Computed values

## H-passivated Si(001)-(2×1) with −3.0% biaxial in-plane strain, reaction H* + H* → H2(g) (recombinative desorption) at the two atoms of one dimer (Si-H and Si-H), cell cross-section 2.22 nm² parallel to the surface
r2SCAN+rVV10 results
zero-point correction to the activation barrier: -0.10 eV
ZPE correction to the reaction energy, with separated products as the final state: -0.16 eV